Computed values

crystal  space group  theory  result
NiAl₂  Immm, #71  r²SCAN  density 4.372 g/cm³; mean distance to the nearest neighbour 2.470 Å; lattice constant a 3.115 Å; lattice constant b 4.224 Å; lattice constant c 6.503 Å; mean distance from the Al site to its 6 nearest neighbours 2.549 Å
CuZn2Ge  Pmm2  r²SCAN  density 7.544 g/cm³; mean distance to the nearest neighbour 2.601 Å; lattice constant a 2.932 Å; lattice constant b 4.104 Å; lattice constant c 4.882 Å; mean distance from the Ge site to its 12 nearest neighbours 2.781 Å
Rb₃KSe₂  P4̄m2, #115  HSE  density 2.963 g/cm³; mean distance to the nearest neighbour 3.447 Å; lattice constant a 5.643 Å; lattice constant c 7.980 Å; mean distance from the Se site to its 8 nearest neighbours 3.456 Å
Pt3Pd3Ag3CdIn2  Cmm2  GGA-PBEsol  density 13.38 g/cm³; mean distance to the nearest neighbour 2.768 Å; lattice constant a 4.204 Å; lattice constant b 12.64 Å; lattice constant c 7.335 Å; mean distance from the Cd site to its 12 nearest neighbours 2.841 Å
Sb3P  P-1  r2SCAN+D3(BJ)  density 5.717 g/cm³; mean distance to the nearest neighbour 2.560 Å; lattice constant a 6.221 Å; lattice constant b 6.305 Å; lattice constant c 6.308 Å; mean distance from the Sb site to its 3 nearest neighbours 2.779 Å
InGaSc₄N₆  Cm, #8  r²SCAN  density 4.661 g/cm³; mean distance to the nearest neighbour 2.072 Å; lattice constant a 11.20 Å; lattice constant b 3.615 Å; lattice constant c 7.898 Å; β of the conventional cell 91.80 °
Ba₃Au₂Cu₂As₄  P3̄m1, #164  r²SCAN  density 7.297 g/cm³; mean distance to the nearest neighbour 2.701 Å; lattice constant a 4.403 Å; lattice constant c 16.71 Å; mean distance from the Cu site to its 4 nearest neighbours 2.543 Å
NiGaAs  P4/nmm, #129  r²SCAN  density 7.440 g/cm³; mean distance to the nearest neighbour 2.501 Å; lattice constant a 4.091 Å; lattice constant c 5.423 Å; mean distance from the Ga site to its 10 nearest neighbours 2.710 Å
VNbC₂  R3̄m, #166  r²SCAN  density 6.891 g/cm³; mean distance to the nearest neighbour 2.142 Å; lattice constant a 3.069 Å; lattice constant c 14.87 Å; mean distance from the V site to its 6 nearest neighbours 2.121 Å
Rb₂SnTeO₆  R3, #146  r²SCAN  density 5.101 g/cm³; mean distance to the nearest neighbour 2.113 Å; lattice constant a 5.467 Å; lattice constant c 19.36 Å; mean distance from the Rb site to its 6 nearest neighbours 2.895 Å
WMoCo₂  Cmmm, #65  r²SCAN  density 12.94 g/cm³; mean distance to the nearest neighbour 2.616 Å; lattice constant a 5.274 Å; lattice constant b 7.342 Å; lattice constant c 2.636 Å; mean distance from the W site to its 12 nearest neighbours 2.623 Å
TiNbS₃Se  Cm, #8  r2SCAN+rVV10  density 4.362 g/cm³; mean distance to the nearest neighbour 2.454 Å; lattice constant a 13.27 Å; lattice constant b 3.415 Å; lattice constant c 5.929 Å; β of the conventional cell 116.5 °